With DFT (PBEsol), we obtain for Co₂RuNiCu₃ (Fmm2, No. 42) (ordered I4mm structure with 0% unlike-atom pairs) a DOS within ~0.4 eV of E_F of 0.942 states/eV per atom, a spin polarization around the Fermi energy of -30.69 %, a largest atomic spin magnetic moment of 1.573 μ_B and an energy relative to the Amm2 ordering of -23.90 meV/atom.
With LAK, we obtain for niobium monophosphide (NbP) (Pnma, No. 62) a DOS within ~0.4 eV of E_F of 0.455 states/eV per atom.
With r2SCAN meta-GGA, we obtain for Hf3CdHg2Ga6 (C2/m) (at 3 GPa) a DOS within ~0.4 eV of E_F of 0.295 states/eV per atom.
With r2SCAN meta-GGA, we obtain for CrAsSiO (Pmmn, No. 59) (up-down-up-down spin configuration) (remark: doubtful) a DOS within ~0.4 eV of E_F of 0.197 states/eV per atom.
Calculations on Zr3Ni4Ge2Si2 (Immm) (+3% biaxial strain in the (010) plane, other dimensions held) with HSE06 hybrid DFT yield a DOS within ~0.4 eV of E_F of 0.292 states/eV per atom, a strain energy of 31.34 meV/atom and a mean biaxial stress (tension positive) of 10.65 GPa.
Calculations on HfTaNb₂S₈ (C2/m, No. 12) (ε_biax = +1% in the (100) plane) with HSE06+D3(BJ) yield a DOS within ~0.4 eV of E_F of 0.292 states/eV per atom.
Calculations on TaSn₃SSe₇ (P3m1, No. 156) (ε_biax = +0.5% in the (0001) plane) with r²SCAN+D3(BJ) yield a DOS within ~0.4 eV of E_F of 0.213 states/eV per atom, a strain energy of 0.594 meV/atom and a mean biaxial stress (tension positive) of 0.719 GPa.
With DFT (PBEsol), we obtain for MnCo₄Te₆ (R3̄, No. 148) (remark: not the ground state) a DOS within ~0.4 eV of E_F of 0.824 states/eV per atom, a spin polarization around the Fermi energy of -10.11 % and a largest atomic spin magnetic moment of 2.726 μ_B.
With OFR2, we obtain for Fe2CoNiGe8 (Immm) (+1.6% biaxial strain in the (010) plane) a DOS within ~0.4 eV of E_F of 0.326 states/eV per atom, a spin polarization around the Fermi energy of 33.82 % and a largest atomic spin magnetic moment of 0.815 μ_B.
Calculations on Nb₂Ni (Cmmm, No. 65) (Amm2 ordered phase) with r²SCAN+rVV10 yield a DOS within ~0.4 eV of E_F of 1.035 states/eV per atom and an energy relative to the Fmmm ordering of 95.27 meV/atom.
With BEEF-vdW, we obtain for P₉Se₄S₂ (P1̄, No. 2) (fixed As₉Se₄S₂ cell) a DOS within ~0.4 eV of E_F of 0.382 states/eV per atom.
Calculations on Co₉B₂Ge₄ (I4̄2m, No. 121) with r2SCAN meta-GGA yield a DOS within ~0.4 eV of E_F of 0.594 states/eV per atom, a spin polarization around the Fermi energy of -30.12 % and a largest atomic spin magnetic moment of 0.924 μ_B.
With BEEF-vdW, we obtain for B₇N₅P₂ (R3m, No. 160) (ε_biax = -1.5% in the (112̄0) plane) a DOS within ~0.4 eV of E_F of 0.047 states/eV per atom.
Calculations on YSb₂ (P4/nmm, No. 129) with HSE06 hybrid DFT yield a DOS within ~0.4 eV of E_F of 0.464 states/eV per atom.
Calculations on Co8Rh3 (C2/m) with r2SCAN meta-GGA yield a DOS within ~0.4 eV of E_F of 0.822 states/eV per atom, a spin polarization around the Fermi energy of -67.81 % and a largest atomic spin magnetic moment of 2.011 μ_B.
With r2SCAN meta-GGA, we obtain for Ca₃Cu₂O₄Cl₂ (I4/mmm, No. 139) a DOS within ~0.4 eV of E_F of 0.142 states/eV per atom.
Calculations on Ba₂Ir₂Al₇In (P2/m, No. 10) with mBEEF (remark: doubtful) yield a DOS within ~0.4 eV of E_F of 0.302 states/eV per atom.
Calculations on Hf₅S₃Se₆Te (P3m1, No. 156) with rev-vdW-DF2 yield a DOS within ~0.4 eV of E_F of 0.181 states/eV per atom.
Calculations on RuPd₃Ir₂Si₃ (Imm2, No. 44) with HSE06 hybrid DFT yield a DOS within ~0.4 eV of E_F of 0.441 states/eV per atom.
Calculations on CGe₁₃Si₂ (P3m1, No. 156) with DFT-LDA yield a DOS within ~0.4 eV of E_F of 0.085 states/eV per atom.
Calculations on La2YNi9 (R-3m) with r2SCAN meta-GGA yield a DOS within ~0.4 eV of E_F of 0.926 states/eV per atom.
With r²SCAN+SOC, we obtain for WRu₆Ti₅ (Cmmm, No. 65) (fixed WRu₆Al₅ cell) a DOS within ~0.4 eV of E_F of 0.542 states/eV per atom.
With HSE06 hybrid DFT, we obtain for FeCoB₂ (P2₁/m, No. 11) (ordered P21/m structure with 40% unlike-atom pairs) a DOS within ~0.4 eV of E_F of 0.206 states/eV per atom, a spin polarization around the Fermi energy of -13.84 % and a largest atomic spin magnetic moment of 2.159 μ_B.
With HSE06 hybrid DFT, we obtain for Co2O (Pnnm) a DOS within ~0.4 eV of E_F of 0.264 states/eV per atom, a spin polarization around the Fermi energy of -49.61 % and a largest atomic spin magnetic moment of 2.251 μ_B.